## titanium disilicide (TiSi$_2$) [Fddd], randomly distributed substitutional Co on Ti sites, 36% of Ti sites, equivalent to 11.9 per 100 total lattice sites, no thermal vibrations, isotropic average
r2SCAN + Kubo-Greenwood on PBEsol geometries results
electrical resistivity in the T → 0 limit: 227 μΩ·cm
residual resistivity per unit defect concentration: 19 μΩ cm per % of sites

## W [Im-3m], randomly placed Ru atoms on W sites, 3.0 per 100 lattice sites, atoms at rest, averaged over directions
r2SCAN + Kubo-Greenwood on PBEsol geometries results
electrical resistivity in the T → 0 limit: 11.4 μΩ·cm
residual resistivity per unit defect concentration: 3.8 μΩ cm per % of sites

## Al3Sc [Pm-3m], randomly placed Ag atoms on Al sites, 12.0 per 100 lattice sites, or 16% of the Al sites, atoms at rest, averaged over directions
LDA + Kubo-Greenwood on PBEsol geometries results
electrical resistivity in the T → 0 limit: 63.9 μΩ·cm
residual resistivity per unit defect concentration: 5.3 μΩ cm per % of sites

## ZrSi2 [Cmcm], randomly placed F atoms on Si sites, 5.9 per 100 lattice sites, or 9% of the Si sites, atoms at rest, averaged over directions
LDA + Kubo-Greenwood on PBEsol geometries results
remark: many defects may have changed form on relaxing
electrical resistivity in the T → 0 limit: 215 μΩ·cm
residual resistivity per unit defect concentration: 37 μΩ cm per % of sites

## a-Ru$_{60}$Ta$_{15}$N$_{25}$, static configuration from a melt quench
PBEsol + Kubo-Greenwood results
remark: the same calculation in r2SCAN missed its lab check on glasses; its elements have begun to separate, so it may depend on the cell's size; a learned potential made the glass
resistivity at 0 K: 148 μΩ·cm

## nickel monoaluminide (NiAl) [Pm$\bar{3}$m], randomly distributed substitutional Ga on Al sites, 12% of Al sites, equivalent to 6.1 per 100 total lattice sites, no thermal vibrations, isotropic average
PBEsol + Kubo-Greenwood results
remark: the extrapolation to zero broadening is over 20% unsure; unreliable and perhaps mostly an artifact, as the method gives even the perfect crystal a sizable resistivity
electrical resistivity in the T → 0 limit: 0.83 μΩ·cm
residual resistivity per unit defect concentration: 0.14 μΩ cm per % of sites

## iridium (Ir) [Fm$\bar{3}$m], randomly distributed substitutional Rh on Ir sites, 5.8 defects per 100 lattice sites, static lattice, directionally averaged
PBEsol + Kubo-Greenwood results
remark: the extrapolation to zero broadening is over 20% unsure; spin-orbit coupling, which is left out, would probably raise it
electrical resistivity in the T → 0 limit: 0.92 μΩ·cm
residual resistivity per unit defect concentration: 0.16 μΩ cm per % of sites

## elemental ruthenium (Ru) [P6$_3$/mmc], randomly distributed substitutional Ir on Ru sites, 6.2 defects per 100 lattice sites, static lattice, directionally averaged
PBEsol + Kubo-Greenwood results
remark: the extrapolation to zero broadening is over 20% unsure; may be somewhat high, as the method gives the perfect crystal a resistivity too; spin-orbit coupling, which is left out, would probably raise it
electrical resistivity in the T → 0 limit: 0.85 μΩ·cm
residual resistivity per unit defect concentration: 0.14 μΩ cm per % of sites

## Al [Fm-3m], randomly placed Ti atoms on Al sites, 5.8 per 100 lattice sites, atoms at rest, averaged over directions
r2SCAN + Kubo-Greenwood on PBEsol geometries results
electrical resistivity in the T → 0 limit: 33.7 μΩ·cm
residual resistivity per unit defect concentration: 5.8 μΩ cm per % of sites

## scandium monosilicide (ScSi) [Cmcm], chemical (antisite) disorder, direction-averaged, atomic motion neglected, long-range order 0.75, ordered limit 1, random limit 0
LDA + Kubo-Greenwood on PBEsol geometries results
remark: not checked against measurements; the lattice partly rebuilt itself on relaxing; a cell changed shape, which a film might not allow; not fully relaxed
electrical resistivity in the T → 0 limit: 194 μΩ·cm

## copper (Cu) [Fm$\bar{3}$m], randomly distributed substitutional Co on Cu sites, c = 2.9/100 per lattice site, FM starting guess, static ions, averaged over current directions, 1/ρ = 1/ρ_↑ + 1/ρ_↓
LDA + Kubo-Greenwood on PBEsol geometries results
remark: spin mixing could raise it severalfold; functionals differ widely on it; a cell was relaxed with other moments than it ended with
electrical resistivity in the T → 0 limit: 5.1 μΩ·cm
residual resistivity per unit defect concentration: 1.8 μΩ cm per % of sites

## titanium(III) nitride (TiN) [Fm$\bar{3}$m], randomly distributed substitutional F on N sites, 6% of N sites, equivalent to 2.9 per 100 total lattice sites, no thermal vibrations, isotropic average
PBEsol + Kubo-Greenwood results
electrical resistivity in the T → 0 limit: 34.9 μΩ·cm
residual resistivity per unit defect concentration: 12 μΩ cm per % of sites